Computed values

According to DFT (r2SCAN), ordered Mg1.5Hg0.5Au (space group P4/mmm) has a calculated band-gap energy of 0.0 eV. According to r²SCANh, BaGa2As2 (space group P2/m) has a calculated band-gap energy of 0.7 eV. According to HSE06+D3, SmPt3H3 (space group P63/mmc) (remark: 4f levels left out) has a calculated band-gap energy of 0.0 eV. According to hybrid DFT (HSE06), YAsS (space group Pnma) has a calculated band-gap energy of 0.0 eV.